Co2MoTa (#65) was studied in DFT-HSE06 (remark: doubtful: it includes the strain energy of another functional's geometry), where its energy of formation equals 0.35 eV/atom.